{"formula": "a shorted capacitor of wurtzite Zn0.67Mg0.33O (0001) between N-ended TaN(111) electrodes", "case": "8 cation planes thick, ordered alloy with zigzag chains of the rarer cation, rock-salt TaN strained to fit the film, abrupt single-domain model", "xc": "LDA on r2SCAN+rVV10 geometries", "remark": "not checked against measurements; an electrode reconstructed; sensitive to the k-mesh; carriers spilled into the film in r2SCAN+rVV10, so barriers and fields reflect a pinned band edge, not the interface", "electric field across the film thickness (negative when opposing the polarisation) [MV/cm]": 2.6}
{"formula": "CCHCHCHCC adsorbate on Ir(211)", "xc": "r2SCAN+rVV10//rev-vdW-DF2", "remark": "the same calculation in rev-vdW-DF2 missed its lab check", "ΔE_form (ref. CH4(g) and H2(g)) [eV]": 6.24}
{"formula": "Ca2MgPd2", "sg": "Immm", "xc": "DFT (PBEsol)", "remark": "not checked against measurements", "squared Drude plasma frequency (ħω_p)² along a [eV²]": 28.7, "square of the intraband plasma energy along the b axis [eV²]": 26.5, "cc component of the squared intraband plasma frequency, (ħω_p,cc)² [eV²]": 19.6}
{"formula": "monoclinic (P21/c) ZrO2 with Ce on 6.25% of the cation sites", "case": "clamped to the polar phase's (001) plane at +3% biaxial strain, in its own lowest orientation, one quasi-random Zr30Ce2O64 cell", "xc": "r2SCAN+rVV10", "effective coordination number around Ce": 6.6, "average bond length of Ce [angstrom]": 2.258, "effective coordination number around Zr": 6.6, "average bond length of Zr [angstrom]": 2.149, "effective coordination number around O": 3.4, "average bond length of O [angstrom]": 2.157}
{"formula": "the gas-phase dissociative electron attachment e⁻ + SeH(vinyl) → SeH⁻ + C2H3", "xc": "r2SCAN-D4//ωB97X-D3(BJ)", "remark": "not checked against measurements", "thermochemical threshold at 0 K [eV]": 0.85}
{"formula": "[Ni(NH2OH)(H2O)5]²⁺(aq) + NH2OH(aq) ⇌ [Ni(NH2OH)2(H2O)4]²⁺(aq) + H2O", "case": "ligand, in any protonation state: hydroxylamine", "xc": "LC-ωPBE-D3(BJ)/SMD//B3LYP-D4 with no outer waters", "remark": "the same calculation in ωB97M-V/SMD missed its lab check; the method's mean absolute error on like measurements is 8.8 log units", "common logarithm of the equilibrium binding constant at 25 °C": 3.3}
{"formula": "bare a-InGaZnO4", "case": "N atom (bonded to 2 C and Ta, and to Ga of the surface) of intact adsorbed Ta(NMe2)5, θ = 0.86 nm⁻²", "xc": "HSE06 ΔSCF on r2SCAN+rVV10 geometries", "remark": "its lab check passed, but had no case like this; one small patch, and a learned potential made the glass; partly dissociated, with a bond stretched by over 18%; at best metastable, as a reacted form is lower; a bond of the surface opens", "N 1s core-electron binding energy (CEBE) from the adsorbate-free substrate's vacuum level on a scale anchored to one measured line [eV]": 404.32}
{"formula": "ZnEt2 adsorbed on fluorinated monoclinic HfO2(-111), with 18.3 F per nm²", "case": "intact molecule, surface coverage 0.76 nm^-2", "xc": "rev-vdW-DF2//r2SCAN+rVV10", "remark": "not checked against measurements; the surface is metastable, as it has a lower form; a bond of the surface opens", "adsorption energy (negative if bound) [eV]": -0.43}
{"formula": "gas-phase reaction PdCl → Pd + Cl", "xc": "ωB97M-V//PBE0-D3(BJ)", "remark": "not checked against measurements", "DH_298 (bond dissociation enthalpy) [kJ/mol]": 273.1, "ΔG (298 K, 1 bar) [kJ/mol]": 249, "ΔG (500 K, 1 bar) [kJ/mol]": 232, "ΔG (700 K, 1 bar) [kJ/mol]": 215}
{"formula": "a-Si3N4 with 4.3 NH2/nm² and 4.3 NH/nm²", "case": "butanethiol adsorbed, in-plane cell area 1.16 nm²", "xc": "transition-state theory on ωB97M-V//r2SCAN+rVV10", "remark": "not checked against measurements; one patch of a glass that a learned potential made; the slab has a lower form", "k_B T² d ln k_des/dT for molecular desorption at 250 °C [eV]": 0.67, "lg(k_des/s⁻¹), molecular desorption, T = 150 °C": 9.4, "lg(k_des/s⁻¹), molecular desorption, T = 250 °C": 10.9, "lg(k_des/s⁻¹), molecular desorption, T = 350 °C": 11.9, "lg(k_des/s⁻¹), molecular desorption, T = 450 °C": 12.7}
{"formula": "polar o-Hf0.5Zr0.5O2 with 3.12% of the cations replaced by Co and 1.56% of the O sites left vacant as compensation", "case": "relaxed lattice parameters and positions (zero stress), one Zr16Hf15CoO63 SQS, no configurational averaging", "xc": "r2SCAN+rVV10", "remark": "not checked against measurements", "lattice constant a [angstrom]": 5.242, "b [angstrom]": 5.037, "c [angstrom]": 5.074}
{"formula": "near-interface V_O at the 4H-SiC(0001)/Al2O3 interface", "case": "4.8 Å into amorphous Al2O3 from interface 1 (Si face, (0001), of 4H-SiC), site bonded to 4 Al", "xc": "TASK", "remark": "one site in one model; a lower structure may be missing; the same calculation in HSE06 missed its lab check", "spacing of the (q/q−1) and (q+1/q) charge transition levels, U_eff = ε(q/q−1) − ε(q+1/q), at q = +1 [eV]": -0.37}
{"formula": "4H-SiC(000-1) with single-bilayer steps and hydrogen passivation everywhere but the reaction site", "case": "reaction NH3(g) → NH2* + H* (dissociative adsorption) at two neighbouring atoms of a step's edge (bare Si and bare Si), in-plane supercell area 2.62 nm²", "xc": "r2SCAN+rVV10", "new N-Si bond length in the product [angstrom]": 1.72, "new H-Si bond length in the product [angstrom]": 1.50}
{"formula": "the reaction Rh(C2H5)(CO)2* → Rh(CO)2* + C2H5* on Rh(111)", "xc": "harmonic transition-state theory on RPBE//rev-vdW-DF2", "log10(k_1/s⁻¹), forward step, T = 200 °C": 5.7, "log10(k_1/s⁻¹), forward step, T = 300 °C": 6.9, "log10(k_1/s⁻¹), forward step, T = 400 °C": 7.7, "log10 of the reverse rate constant in s⁻¹ at 300 °C, per site at unit coverages": 7.7}
{"formula": "free pair of neutral beryllium and iridium atoms", "case": "most stable electronic state found, E = 0 for the dissociated atoms", "xc": "scalar-relativistic r2SCAN", "remark": "not checked against measurements; lacks spin-orbit coupling, which matters here", "interaction energy at a separation of 0.7 Å [eV]": 159.3, "interaction energy at a separation of 0.8 Å [eV]": 94.37, "interaction energy at a separation of 0.9 Å [eV]": 56.36, "interaction energy at a separation of 1 Å [eV]": 33.79, "interaction energy at a separation of 1.1 Å [eV]": 20.25, "interaction energy at a separation of 1.2 Å [eV]": 11.92}
{"formula": "HF2⁻ attack on Si(OH)3-OH in aqueous solution with Si–O bond cleavage", "case": "no further explicit waters, etchant at 1 mol/L, associative path", "xc": "ωB97M-V/SMD//B3LYP-D4", "remark": "this method missed its lab check; the change with temperature is unreliable; with so few waters the separated reactants lie too high, so the etchant seems too reactive", "maximum Gibbs energy rise from the reactants or any minimum to a later transition state at 80 °C [kJ/mol]": 35.7, "base-10 logarithm of the per-bond Eyring rate in s⁻¹ at 80 °C and an etchant concentration of 1 mol L⁻¹": 7.6}
{"formula": "diamond cubic Si", "sg": "Fd-3m", "case": "Au on Si's site next to interstitial H, charge -1, spin 1/2, about C1 symmetry, nucleus: Si with 4 Si at 2.36 to 2.37 Å, 3.81 Å from the atom with the most spin", "xc": "HSE06 hybrid DFT", "remark": "the isotropic part lacks core polarization", "²⁹Si isotropic hf coupling (A_xx + A_yy + A_zz)/3 [MHz]": -26.7, "anisotropic ²⁹Si hyperfine constant b (A∥ = a + 2b) [MHz]": -4.52}
{"formula": "tetragonal CuAl2", "sg": "I4/mcm", "case": "Ag substitutional on Cu", "xc": "RPBE", "remark": "not checked against measurements", "ΔE_f relative to the most stable Ag site (Cu-rich limit set by E_f = 0 for a native defect) [eV]": 0.72, "ΔE_f relative to the most stable Ag site (Al-rich limit set by E_f = 0 for a native defect) [eV]": 0.00, "formation energy relative to the most stable Ag site, at the midpoint of the chemical potential range [eV]": 0.15}
{"formula": "reaction Si(CH3)3(N(CH3)2)* → Si(CH3)2(N(CH3)2)* + CH3* on W(110)", "xc": "r2SCAN+rVV10//rev-vdW-DF2", "remark": "the same calculation in rev-vdW-DF2 missed its lab check", "forward activation barrier from the adsorbed reactant [eV]": 0.50, "transition-state level on the energy profile, with the gas-phase reactant as zero [eV]": -0.88}
{"formula": "an isolated pair of neutral Li and Ga atoms", "case": "lowest electronic state found, spin-unrestricted", "xc": "scalar-relativistic r2SCAN", "spin-squared expectation value ⟨S²⟩ at 0.3 Å": 2.01, "spin-squared expectation value ⟨S²⟩ at 0.35 Å": 2.01, "spin-squared expectation value ⟨S²⟩ at 0.4 Å": 2.01, "spin-squared expectation value ⟨S²⟩ at 0.45 Å": 2.01, "spin-squared expectation value ⟨S²⟩ at 0.5 Å": 2.01, "spin-squared expectation value ⟨S²⟩ at 0.6 Å": 2.01}
{"formula": "sublimation 1/2 In2(dmap)2(Me)4(s) → InC7H18NO(g)", "case": "molecular solid with P21/c symmetry, 4-formula-unit primitive cell, idealized ordered version of a disordered crystal", "xc": "r2SCAN-D4//rev-vdW-DF2", "remark": "the same calculation in rev-vdW-DF2 missed its lab check on differences between like compounds", "sublimation energy at 0 K without ZPE [kJ/mol]": 132.9, "latent heat of sublimation at 298 K, estimated by subtracting 2RT from the static energy [kJ/mol]": 127.9}
{"formula": "ZnO:Ga (P63mc, [Ga] = 1.2×10²¹ cm⁻³, 2.78% of Zn sites)", "case": "regularly spaced neutral dopants, constrained to the pristine r2SCAN cell, no SO coupling", "xc": "LAK on r2SCAN geometries", "remark": "the same calculation in HSE06 missed its lab check", "conductivity effective mass along c (pristine host, rigid-band model, same electron density) [m₀]": 0.458, "optical effective mass perpendicular to the c axis (undoped host, rigid bands, same electron concentration) [m₀]": 0.475}
{"formula": "cubic CoSi2", "sg": "Fm-3m", "case": "hop of a host Co atom into an adjacent Co vacancy, d = 3.76 Å, Δ(x, y, z) = (0, 0.5, 0.5) in fractional coordinates", "xc": "DFT (PBEsol)", "remark": "not checked against measurements; the jump passes through an intermediate minimum", "forward hop barrier [eV]": 2.71}
{"formula": "free pair of neutral krypton and cesium atoms", "case": "interaction energy as a fraction of the bare internuclear repulsion, lowest state identified", "xc": "scalar-relativistic r2SCAN", "remark": "not checked against measurements", "screening function Φ(R = 0.3 Å)": 0.120, "screening function Φ(R = 0.35 Å)": 0.0958, "screening function Φ(R = 0.4 Å)": 0.0753, "screening function Φ(R = 0.45 Å)": 0.0602, "screening function Φ(R = 0.5 Å)": 0.0493, "screening function Φ(R = 0.6 Å)": 0.0346}
{"formula": "the reaction CH3NH* → CH3N* + H* on Co/Si-terminated CoSi(100)", "xc": "optB88-vdW//rev-vdW-DF2", "remark": "not checked against measurements", "reaction energy with each species adsorbed separately [eV]": 0.46}
{"formula": "gas-phase abstraction Ir(MeCp)(chd) + NH2 → Ir(cyclo[C(CH2)CHCHCHCH])(chd) + NH3", "case": "chd: 1,3-cyclohexadiene", "xc": "ωB97M-V//ωB97X-D3(BJ)", "remark": "this method missed its lab check on transition metals' reaction enthalpies", "Δ_rH(298 K) [kJ/mol]": -57.9, "free enthalpy of reaction Δ_rG at 100 °C and 1 bar [kJ/mol]": -57.5, "free enthalpy of reaction Δ_rG at 200 °C and 1 bar [kJ/mol]": -57.5, "free enthalpy of reaction Δ_rG at 300 °C and 1 bar [kJ/mol]": -57.6, "free enthalpy of reaction Δ_rG at 400 °C and 1 bar [kJ/mol]": -57.7}
{"formula": "2H-WSe2", "case": "Li interstitial defect, growth conditions chosen to minimise the dopant's formation energy, Li chemical potential -1.67 eV referenced to the element", "xc": "r2SCAN+rVV10 with HSE06 band edges", "remark": "a lower state may be missing; not checked against measurements", "E_form at the VBM (q = +1) [eV]": 0.30, "formation energy with the Fermi level at midgap [eV]": 1.05}
{"formula": "CoCl2(10-14) slab", "case": "ligand transfer Cl* + Zn(C2H5)2 → C2H5* + ZnCl(C2H5), which hands C2H5 to a top Co atom (originally bonded to 5 Cl), 1.49 nm² slab cell", "xc": "r2SCAN+rVV10", "remark": "its electronic state is in doubt", "d(C–Co) of the new bond in the product [angstrom]": 1.98}
{"formula": "dissociative electron ionisation of an isolated GeH2(CF3) molecule into GeH(CF3)⁺, atomic hydrogen and 2 outgoing electrons", "xc": "CCSD(T)//ωB97X-D3(BJ)", "remark": "not checked against measurements", "thermochemical threshold at 0 K [eV]": 11.88}
{"formula": "Rh single atom on defective free-standing 1H-MoSe2 monolayer with a four-atom vacancy (1 Mo + 3 neighbouring Se) cut from the upper side", "xc": "HSE06+rVV10 on r2SCAN+rVV10 geometries", "remark": "the same calculation in r2SCAN+rVV10 missed its lab check", "binding energy at the global-minimum site with respect to the free atom, positive if bound [eV]": 5.99, "energy at the top of the pass-through barrier, relative to the atom far from the sheet [eV]": -5.40, "ΔE at the most stable site, relative to an adatom on the defect-free sheet [eV]": -3.57, "ΔE_TS for passing through the sheet (ref. adatom on pristine sheet) [eV]": -2.98}
{"formula": "AlN(0001), with OH on three in four of the top Al atoms and H2O on the rest", "case": "band of the O-H stretch of weakly hydrogen-bonded OH bonded to Al (the higher in wavenumber of 2 such; one mode per cell), 1.0 nm² cell", "xc": "r2SCAN+rVV10", "remark": "the slab has an unscreened polarization field; noisy force constants", "harm. freq. [cm⁻¹]": 3810, "harmonic wavenumber after deuteration (H → D) [cm⁻¹]": 2772}
{"formula": "amorphous multicomponent oxide with In, Ga and Zn cations in a mole ratio of 3:1:2", "case": "Ga atom (bonded to 4 O; 3.52 Å from the defect) at an O vacancy holding one H (charge +1; as H on metal; the missing O was bonded to 1 In and 3 Zn; nearest metals Zn at 2.0 Å, In at 2.1 Å, Zn at 2.4 Å, Zn at 2.5 Å and Zn at 3.4 Å)", "xc": "r2SCAN meta-GGA", "remark": "such values missed their lab check; a learned potential made the glass", "gallium-71 quadrupolar coupling C_Q [MHz]": 16.3, "EFG asymmetry parameter η": 0.58}